With optB86b-vdW on r²SCAN geometries, we obtain for vacancy-mediated titanium self-diffusion in TiSi [Pnma, no. 62] (self diffusion, axis setting b<c<a, μ limits from the pure elements or spontaneous vacancy formation, excluding competing compounds) (remark: the same calculation in r2SCAN missed its lab check; diffusion in real samples may be far faster) a diffusion activation energy at the equilibrium vacancy concentration under Ti-rich conditions of 6.72 eV and a diffusion activation energy at the equilibrium vacancy concentration under Si-rich conditions of 5.18 eV. With PBEsol on r²SCAN geometries, we obtain for vacancy-assisted calcium migration in RuTi [Pm-3m, no. 221] (solute Ca substituted for Ru plus an Ru vacancy as the starting pair, whose minimum-energy configuration has Ca on the Ti site, rich conditions bounded by the pure elements or by vacancies forming spontaneously, ignoring competing phases) (remark: the same calculation in r2SCAN missed its lab check; a structure wasn't relaxed in its final electronic state; may not be converged with the cell's size; an upper bound; diffusion in real samples may be far faster) a diffusion activation energy at the equilibrium vacancy concentration under Ru-rich conditions of 6.54 eV and a diffusion activation energy at the equilibrium vacancy concentration under Ti-rich conditions of 5.03 eV. With RPBE on r²SCAN geometries, we obtain for Be migration by the vacancy mechanism in TiC [Fm-3m] (on C's site, paired with a vacancy of C, rich limits set by the pure elements or spontaneous vacancies, ignoring other compounds) (remark: the same calculation in r2SCAN missed its lab check; diffusion in real samples may be far faster) a diffusion activation energy at the equilibrium vacancy concentration under Ti-rich conditions of 1.72 eV and a diffusion activation energy at the equilibrium vacancy concentration under C-rich conditions of 2.22 eV. With optB86b-vdW on r²SCAN geometries, we obtain for vacancy-assisted platinum migration in IrSi [Pnma, no. 62] (at a Si lattice site with a paired Si vacancy, cell axes ordered b < a < c, rich limits bounded by the pure elements or by spontaneously forming vacancies, no competing compounds included) (remark: the same calculation in r2SCAN missed its lab check; an upper bound; diffusion in real samples may be far faster) a diffusion activation energy at the equilibrium vacancy concentration under Ir-rich conditions of 2.48 eV and a diffusion activation energy at the equilibrium vacancy concentration under Si-rich conditions of 3.77 eV. With r²SCAN, we obtain for vacancy-assisted hafnium migration in Ag [Fm-3m, no. 225] (substitutional on the Ag site, paired with V_Ag) (remark: this method missed its lab check on differences between solutes) a diffusion activation energy at the equilibrium vacancy concentration of 1.75 eV and a Q at fixed vacancy concentration of 0.91 eV. With RPBE on r²SCAN geometries, we obtain for Ni migration by the vacancy mechanism in ScAl [Pm-3m] (on Sc's site, paired with a vacancy of Sc, rich limits set by the pure elements or spontaneous vacancies, ignoring other compounds) (remark: the same calculation in r2SCAN missed its lab check; the whole cell distorts, so it may depend on the cell's size; may not be converged with the cell's size; an upper bound; diffusion in real samples may be far faster) a diffusion activation energy at the equilibrium vacancy concentration under Sc-rich conditions of 2.52 eV and a diffusion activation energy at the equilibrium vacancy concentration under Al-rich conditions of 1.65 eV. Calculations on W migration by the vacancy mechanism in OsAl [Pm-3m] (starting from W on Os's site and a vacancy of Os, whose lowest pair has W moved to Al's site, rich limits set by the pure elements or spontaneous vacancies, ignoring other compounds) with optB86b-vdW on r²SCAN geometries (remark: the same calculation in r2SCAN missed its lab check; may not be converged with the cell's size; an upper bound; diffusion in real samples may be far faster) yield a diffusion activation energy at the equilibrium vacancy concentration under Os-rich conditions of 3.92 eV and a diffusion activation energy at the equilibrium vacancy concentration under Al-rich conditions of 3.18 eV. Calculations on vacancy-assisted gold migration in Mo3Al [Pm-3n, no. 223] (at a Mo lattice site with a paired Mo vacancy, rich limits bounded by the pure elements or by spontaneously forming vacancies, no competing compounds included) with RPBE on r²SCAN geometries (remark: the same calculation in r2SCAN missed its lab check; an upper bound; diffusion in real samples may be far faster) yield a diffusion activation energy at the equilibrium vacancy concentration under Mo-rich conditions of 5.13 eV and a diffusion activation energy at the equilibrium vacancy concentration under Al-rich conditions of 4.83 eV. Calculations on vacancy-assisted lanthanum migration in Ti3SiC2 [P6_3/mmc, no. 194] (substitutional on the Si site, paired with V_Si) with PBEsol on r²SCAN geometries (remark: the same calculation in r2SCAN missed its lab check; diffusion in real samples may be far faster) yield an activation energy of diffusion with equilibrium vacancies, referenced to bulk Si of 3.20 eV. Calculations on vacancy-assisted scandium migration in Ru2Al3 [I4/mmm, no. 139] (at a Ru lattice site with a paired Ru vacancy, rich limits bounded by the pure elements or by spontaneously forming vacancies, no competing compounds included) with r²SCAN (remark: this method missed its lab check; a structure wasn't relaxed in its final electronic state; an upper bound; diffusion in real samples may be far faster) yield a diffusion activation energy at the equilibrium vacancy concentration under Ru-rich conditions of 5.33 eV and a diffusion activation energy at the equilibrium vacancy concentration under Al-rich conditions of 3.42 eV.